First-principles data

DFT-r2SCAN gives the (110) facet of Sn4Cu [Ccce, no. 68] (5.6 Å thin film) an electronic density of states near the Fermi level (within about 0.2 eV) of 0.373 states/eV per atom.

PBE+D3(BJ) predicts that CoFeO4 [P2/m, no. 10] has an electronic density of states near the Fermi level (within about 0.2 eV) of 0.618 states/eV per atom, a DOS spin polarization near E_F of -83.05 % and a highest spin magnetic moment among all atomic sites of 2.033 Bohr magnetons.

DFT-PBEsol predicts that the (110) facet of zinc-blende boron nitride (19.1 Å thin film) has a surface energy per unit area of 3.20 J/m².

DFT (LDA) gives C_N (next to 3 Al and 3 Y) in ordered YSc0.5Al0.5N2 [R-3m, no. 166] (substituted fraction x = 1/16) a computed energy separation between the highest filled and lowest empty states of 0.000 eV.

PBE+D4 predicts that the (101) facet of AuNa2 [I4/mcm, no. 140] (11.0 Å thin film) (remark: doubtful: it includes the strain energy of another functional's geometry) has a surface energy per unit area of 0.43 J/m².

DFT-r2SCAN gives the (010) facet of AlGa2As3 [Imm2, no. 44] (12.1 Å thin film) a computed E_g^dir of 1.758 eV.

DFT-r2SCAN gives the (010) surface of Pt2SSe2Te [Cm] (5.7 Å film) a vacuum work function of 5.34 eV.

optB88-vdW gives the (110) facet of zinc-blende Si0.5Ge0.5 (11.8 Å slab, dangling bonds saturated with H) a computed bandgap of 1.23 eV. When Si0.5Ge0.5 (alloy, amorphous) is measured, the optical gap is 1.45 eV (film, hydrogenated a-Si,Ge:H, about 50 at.% Ge, glow discharge, Tauc plot).

WC gives the (11-20) surface of GeSiCSn [P3m1] (7.4 Å film) an ionization energy of 4.60 eV.

DFT-PBE gives the (11-20) facet of PdTeSe [P3m1, no. 156] (5.9 Å thin film) (remark: doubtful) an electronic density of states near the Fermi level (within about 0.2 eV) of 0.293 states/eV per atom.

DFT-PBE gives the (100) facet of ordered W0.5Mo0.5Si2 [C2/m, no. 12] (15.7 Å thin film) a mean NN distance of 2.577 Å, a separation of the film's two opposite outermost atomic planes of 14.25 Å and a minimum distance between any two atoms of 2.527 Å.

DFT-HSE06 gives the (010) surface of RuAs4 [P21/c] (7.6 Å film) a computed bandgap of 0.42 eV.

MACE-MPA-0 (machine-learned potential) predicts that Ga_Al^{×} (site 1 of 3) in Al3Ga2YN6 [Cm, no. 8] (supercell size: 36 atoms, reference: pure elements) has a formation enthalpy of 1.90 eV.

DFT-PBEsol predicts that the (100) facet of ordered Sn0.5Ge0.5O2 [I-4m2, no. 119] (5.8 Å thin film) has an ionization energy of 6.42 eV.

PET-OMAD-S (machine-learned potential) predicts that InGa7As7Se [P1] (far pair) has an E(pair) − E(isolated defects) of 0.345 eV.

DFT-HSE06 predicts that Al2CO (aluminium monoxycarbide) [P-6m2, no. 187] has a computed largest energy gap near the Fermi level of 3.024 eV and a computed energy separation between the highest filled and lowest empty states of 3.024 eV.

DFT-r2SCAN gives As_Nb^{×} (next to 2 As and 4 P) in ordered NbAs0.5P0.5 [Imm2, no. 44] (36 atoms/cell) an electronic density of states near the Fermi level (within about 0.4 eV) of 0.356 states/eV per atom.

PET-OMAD-S+D3(BJ) (machine-learned potential) gives the (11-20) facet of In2S3 (diindium trisulfide) [R-3, no. 148] (6.5 Å thin film) a surface energy per unit area of 0.61 J/m².

DFT-r2SCAN predicts that Pb5S3Se2 [Immm] has a cell parameter a of 4.279 Å, a lattice parameter b of 6.065 Å, a c-axis lattice parameter of 21.41 Å, a D_calc of 7.710 g/cm^3, a mean NN distance of 2.999 Å and a minimum distance between any two atoms of 2.983 Å.

DFT-PBEsol predicts that a (001) film of AlN (about 10 Å thick, with B for the outermost Al) has a vacuum work function of 7.12 eV.

DFT-PBEsol predicts that the (10-10) surface of hcp Al [P63/mmc] (12.3 Å film) has a vacuum work function of 4.07 eV. Experiment gives Al (Fm-3m) a work function of 4.2 eV (average value).

DFT-PBEsol predicts that Mo3TiN4 [P63/mmc, no. 194] has a cell parameter a of 5.664 Å, a c-axis lattice parameter of 5.590 Å, a D_calc of 8.377 g/cm^3, a mean NN distance of 2.144 Å and an average distance between Ti and its 6 nearest neighbours of 2.137 Å.

DFT-PBE predicts that Co4Al3Fe [Im-3m] has a heat of formation of -0.46 eV atom⁻¹.

DFT (LDA) gives the (010) facet of Mn2V2O7 (manganese(II) pyrovanadate) [C2/m, no. 12] (12.8 Å thin film) a vacuum work function of 4.96 eV.